- monoclinic InGaZnO₄ (space group #10), N-Li pair (NO–LiZn), Ga and Zn ordered in rows, charge -1, spin 1/2, on the O site with 2 Ga and 2 Zn at a mean 2.03 Å, about Cs symmetry, nucleus: Li with 4 O at 1.89 to 2.03 Å, part of the defect, 2.57 Å from the atom with the most spin: PBEsol on HSE06 geometries a_iso(⁷Li) -0.88 MHz, ⁷Li dipolar hyperfine coupling T (A∥ = a_iso + 2T) 1.80 MHz, ⁷Li quadrupolar coupling constant CQ 0.07 MHz, ∫(ρ↑ − ρ↓) dV over the atom's Voronoi cell 0.009 electrons
- Si-I, Li-vacancy pair (Liᵢ–V_{Si}), charge +1, spin 1, about Cs symmetry, nucleus: Li with 3 Si at 2.45 to 2.54 Å, part of the defect, 2.45 Å from the atom with the most spin: DD-PBE0 on HSE06 geometries a_iso(⁷Li) 16.6 MHz, ⁷Li dipolar hyperfine coupling T (A∥ = a_iso + 2T) -2.26 MHz, ⁷Li quadrupolar coupling constant CQ -0.13 MHz, ∫(ρ↑ − ρ↓) dV over the atom's Voronoi cell 0.275 electrons
- alpha-GaN, Li substituting for Ga (LiGa), charge +1, spin 3/2, about Cs symmetry, nucleus: Li with 4 N at 1.95 to 2.20 Å, part of the defect, 2.13 Å from the atom with the most spin: r²SCAN on HSE06 geometries (remark: a lower, rearranged state exists; the ground state is unsure) a_iso(⁷Li) -9.13 MHz, ⁷Li dipolar hyperfine coupling T (A∥ = a_iso + 2T) -0.50 MHz, ⁷Li quadrupolar coupling constant CQ 0.17 MHz, ∫(ρ↑ − ρ↓) dV over the atom's Voronoi cell 0.072 electrons
- α-quartz SiO₂ (space group #154), Li-vacancy pair (Liᵢ–V_{Si}), charge -2, spin 1/2, about C1 symmetry, nucleus: Li with 4 O at 1.79 to 1.89 Å, part of the defect, 1.89 Å from the atom with the most spin: DD-PBE0 on HSE06 geometries (remark: HSE06, which gave the structure, may spread the hole too far) a_iso(⁷Li) -5.38 MHz, ⁷Li dipolar hyperfine coupling T (A∥ = a_iso + 2T) 2.65 MHz, ⁷Li quadrupolar coupling constant CQ -0.26 MHz, ∫(ρ↑ − ρ↓) dV over the atom's Voronoi cell -0.006 electrons